Calculated properties

Compound, Space group, Case, Theory, Surface energy γ [J/m²]
TiNiGe, R3m, "(01-15) surface, no spin", r2SCAN, 2.17
iron vanadium oxide Fe₁₃V₈O₃₂, "C2/m, #12", (1 0 0) facet, r2SCAN, 0.98
siderotil (FeSO₄·5H₂O), -, (1 1 1̄) facet, r²SCAN+rVV10, 0.43
intermetallic Co₃Rh, "Fm3̄m, #225", (1 1 0) facet, r2SCAN, 2.28